At the DFT-r2SCAN level, Pt2AcAs2 (Pnma) shows an incompressibility of 107 GPa.

According to DFT-r2SCAN, Li2Zr3N4 (R-3m) has an incompressibility of 183 GPa.

According to DFT-r2SCAN, dilithium metasilicate (Cmc21) has an incompressibility of 82 GPa.

At the DFT-r2SCAN level, Al17AgBa7Se32 (P1) shows an incompressibility of 30 GPa.

According to DFT-r2SCAN, Al3GaFe4 (Pmmm) has an incompressibility of 141 GPa.

According to DFT-r2SCAN, Sn3Zr6C4 (P63/mmc) has an incompressibility of 143 GPa.

At the r2SCAN+rVV10 level, VS2 (P63/mmc) shows an incompressibility of 44 GPa.

At the DFT-PBEsol level, RaPdSi (P213) shows an incompressibility of 67 GPa.

At the r2SCAN+rVV10 level, Sc3CsO5 (Pnma) shows an incompressibility of 107 GPa.

At the DFT-r2SCAN level, WTa2Y2Ge4 (P21/c) shows an incompressibility of 152 GPa.

According to DFT-r2SCAN, Zr4Mn3Fe3Si2 (P-6m2) has an incompressibility of 116 GPa.

At the r2SCAN+rVV10 level, LaLi4Na2Sb2As (R3m) shows an incompressibility of 41 GPa.

At the DFT-r2SCAN level, Th2ZrO6 (P-3m1) shows an incompressibility of 208 GPa.

At the DFT-r2SCAN level, Heusler GaTaRu2 (Fm-3m) shows an incompressibility of 263 GPa.

At the DFT-r2SCAN level, fluorite-type cobalt disilicide (Fm-3m) shows an incompressibility of 198 GPa. In experiments on CoSi2 (Fm-3m), the bulk modulus is 158 GPa (298 K, 660 Å film on Si(100), from fitted C11 and C12, Brillouin scattering).

At the r2SCAN+rVV10 level, Al2Ge5O13 (C2/c) shows an incompressibility of 257 GPa.

According to DFT-r2SCAN, CuNi2Y2LaSi5Se (Pmmn) has an incompressibility of 99 GPa.

At the DFT-r2SCAN level, Ir3Sb2Te6 (R-3) shows an incompressibility of 76 GPa.

At the DFT-r2SCAN level, LaCu3V4O12 (Im-3) shows an incompressibility of 229 GPa.

According to r2SCAN+rVV10, BeSnP2 (P-4m2) has an incompressibility of 82 GPa.

At the DFT-r2SCAN level, IrHf2LuGeAs (Pmmn) shows an incompressibility of 127 GPa.

At the r2SCAN+rVV10 level, Rb4Sn2Te7 (C2/c) shows an incompressibility of 13 GPa.

According to DFT-r2SCAN, Pt5Fe3Mn (Cm) has an incompressibility of 207 GPa.

According to DFT-r2SCAN, PaB2C (R-3m) has an incompressibility of 213 GPa.

At the DFT-r2SCAN level, Ra2InPaO6 (P4/mmm) shows an incompressibility of 129 GPa.

According to DFT-PBEsol, MgZrRh2 (Fm-3m) has an incompressibility of 166 GPa.

At the DFT-r2SCAN level, Nb2SiBAs2 (P-4m2) shows an incompressibility of 172 GPa.

According to DFT-r2SCAN, Cu2Pt6B (P-62m) has an incompressibility of 231 GPa.

According to r2SCAN+rVV10, Ga2Zr6Sc3Ge6Te (Pmmn) has an incompressibility of 99 GPa.

At the DFT-PBEsol level, molybdenum boron carbide (Cmcm) shows an incompressibility of 339 GPa.

According to DFT-r2SCAN, TiGe2 (Cmcm) has an incompressibility of 116 GPa.

At the DFT-r2SCAN level, Zr20InZn18N40 (P1) shows an incompressibility of 183 GPa.